Calculated properties

With r2SCAN, we obtain for Ag3Al5 in #38 a states at the Fermi level of 0.31 per eV per atom. Calculations on C2P4O4S4F4 in P2/c with r²SCAN+rVV10 yield an electron effective mass of 2.80 m_e. With r²SCAN+rVV10, we obtain for the 155Gd Mössbauer spectrum of CsGd2LiS4 in #63 an isomer shift against a source in SmPd3 (Gd) of 0.52 mm/s, a quadrupole coupling (Gd) of 1.75 mm/s, a field gradient Vzz (Gd) of 3.99 ×10²¹ V/m² and a field gradient's asymmetry (Gd) of 0.64. With r²SCAN+rVV10, we obtain for C6H18AsO6P3S6 in #2 a nearest neighbours (C–H) of 1.09 Å, a nearest neighbours (C–O) of 1.44 Å, a nearest neighbours (P–O) of 1.58 Å, a nearest neighbours (P–S) of 1.95 Å and a nearest neighbours (As–S) of 2.35 Å.